Compound, Case, Functional, Remark, WF [eV]
YVS6, "sheet, +1.2% biaxial strain in its plane", DFT-LDA, doubtful, 6.04
TiTe2, 2D slab, DFT-LDA, doubtful, 5.02
WReS2Se2, sheet, PBEsol+SOC, doubtful, 4.61
MoNbS3Se, "2D slab, biaxial in-plane strain ε = +1%", GGA-PBEsol, doubtful, 5.97
FeBr2, 2D slab, MS2, -, 5.38
Bi2ZrTiBr2, 2D slab, vdW-DF-cx, -, 4.44
VWS2Se2, "2D slab, keeping the WMoS2Se2 lattice", revPBE, doubtful, 5.23
SnNbS4, "2D slab, εyy = +1.5%, other strain components zero, y in-plane and ⊥ shortest lattice vector", DFT-LDA, -, 5.91
MoSnS4, 2D slab, GGA-PBEsol, -, 5.99
Ti2S3Se, 2D slab, r2SCAN meta-GGA, -, 5.66
PtHfSeSTe2, 2D slab, WC, -, 4.57
NbS2, "sheet, +2% biaxial strain in its plane", GGA-PBE, -, 6.23
GaAuSSe, 2D slab, GGA-PBEsol, doubtful, 5.15
ZrHf3Se4Te4, "2D slab, biaxial in-plane strain ε = -1.5%", GGA-PBE, doubtful, 4.80
MoW2Ti2S10, 2D slab, GGA-PBEsol, -, 6.03
TiSSe, "2D slab, uniaxial strain εyy = +1.2%, y in-plane and ⊥ shortest lattice vector", r2SCAN meta-GGA, -, 5.59
ReMoS4, "2D slab, uniaxial strain εyy = -0.5%, y in-plane and ⊥ shortest lattice vector", PBE+SOC, -, 4.51
HfSiTe, "2D slab, biaxial in-plane strain ε = +0.5%", BLYP, -, 4.47
TiZrSb2Br2, "2D slab, keeping the ZrTiAs2Br2 lattice", revPBE, -, 4.60
SnTe2, sheet, GGA-PBE, -, 5.12
ZrTe2, "2D slab, uniaxial strain of +0.5% parallel to the shortest primitive vector", GGA-PBEsol, -, 4.93
W4Te3S5, "2D slab, biaxial in-plane strain ε = -0.75%", WC, doubtful, 4.99
GaTlSeTe, 2D slab, rSCAN, doubtful, 4.73
TaHfSSe3, "2D slab, biaxial in-plane strain ε = +1.6%", AM05, -, 4.87